DFT results

r²SCAN gives L12 Pt3Ag a DOS within ~0.2 eV of EF of 0.882 states/eV per atom and an average Fermi velocity of 4.351 10⁵ m/s. rSCAN predicts that Mo2TiN3 (P-3m1) (at 1.5 GPa) has a DOS within ~0.2 eV of EF of 0.465 states/eV per atom. LAK gives Ba2SbTaO6 (P4/mmm, #123) a DOS within ~0.2 eV of EF of 0.107 states/eV per atom. GGA-PBEsol predicts that TaTiBa2O6 (P4/mmm, #123) (+1.6% uniaxial deformation along [001]) has a DOS within ~0.2 eV of EF of 0.222 states/eV per atom, a strain energy of 2.556 meV atom⁻¹ and a uniaxial stress (tension positive) of 4.055 GPa. GGA-PBEsol gives La6AlSb (P4/mmm) a DOS within ~0.2 eV of EF of 1.319 states/eV per atom. rev-vdW-DF2 gives CsCl-type SiRu (Pm-3m, #221) a DOS within ~0.2 eV of EF of 0.115 states/eV per atom, a Voigt–Reuss–Hill shear modulus of 108.8 GPa, an E_VRH of 286.3 GPa, a C11 of 511.5 GPa, a C12 of 133.6 GPa and a C44 of 73.86 GPa. TPSS predicts that MnSb (P63/mmc) (at 7.5 GPa) has a DOS within ~0.2 eV of EF of 1.052 states/eV per atom, an average Fermi velocity of 2.601 10⁵ m/s, a near-EF spin polarization of -56.09 % and a maximum spin magnetic moment on a single atom of 2.332 Bohr magnetons. Measurements on MnSb (NiAs type, P63/mmc) at ambient pressure find an ordered moment of 3.3 μB (powder, for Mn, 293 K, magnetic form factor extrapolated to zero scattering vector, neutron diffraction). r²SCAN gives CdLaLi2 (Fm-3m, #225) (lattice parameters set to Li2LaIn values) a DOS within ~0.2 eV of EF of 1.034 states/eV per atom and an average Fermi velocity of 2.966 10⁵ m/s. GGA-PBEsol predicts that GePbCSn (Pmm2) has a DOS within ~0.2 eV of EF of 0.331 states/eV per atom and an average Fermi velocity of 6.522 10⁵ m/s. rev-vdW-DF2 predicts that ReMoSe4 (Cm, #8) (lattice parameters set to MoReS4 values) has a DOS within ~0.2 eV of EF of 0.364 states/eV per atom. PBE+D3(BJ) predicts that SnBi2S6 (R3) (+2% biaxial strain in the (0001) plane) has a DOS within ~0.2 eV of EF of 0.474 states/eV per atom, a strain energy of 3.528 meV atom⁻¹ and a mean in-plane normal stress in the tension-positive convention of 1.099 GPa. r²SCAN predicts that ZrTaPtZn (P4mm) has a DOS within ~0.2 eV of EF of 0.841 states/eV per atom and an average Fermi velocity of 4.162 10⁵ m/s. GGA-PBEsol predicts that HgLa2 (P63/mmc, #194) (lattice parameters set to La2In values) has a DOS within ~0.2 eV of EF of 1.474 states/eV per atom. GGA-PBE predicts that hexagonal close-packed Al has a DOS within ~0.2 eV of EF of 0.423 states/eV per atom, an average Fermi velocity of 14.81 10⁵ m/s, a Voigt–Reuss–Hill shear modulus of 21.81 GPa, an E_VRH of 59.71 GPa, a C11 of 122.8 GPa and a C12 of 62.32 GPa. As measured, Al (Fm-3m) has a shear modulus of 26 GPa (typical value). As measured, Al (fcc, Fm-3m) has a Young's modulus of 68.9 GPa (298 K). GGA-PBEsol gives NbTaAsP (Imm2, #44) (-3.6% biaxial strain in (010), no Poisson relaxation) a DOS within ~0.2 eV of EF of 0.152 states/eV per atom, an average Fermi velocity of 3.855 10⁵ m/s, a strain energy of 61.73 meV atom⁻¹ and a mean in-plane normal stress in the tension-positive convention of -18.01 GPa. GGA-PBEsol predicts that MoSi3C4 (P3m1, #156) (+4.5% shear deformation between [11-20] and [1-100]) has a DOS within ~0.2 eV of EF of 0.280 states/eV per atom, a strain energy of 8.478 meV atom⁻¹ and a τ of 5.720 GPa.